Computed values

CsSnBrCl2 [P21/c]
functional: r2SCAN+rVV10
E_f: -1.60 eV per atom

sulvanite Cu3VS4
functional: r2SCAN+rVV10
total (electronic + ionic) dielectric constant: 7.4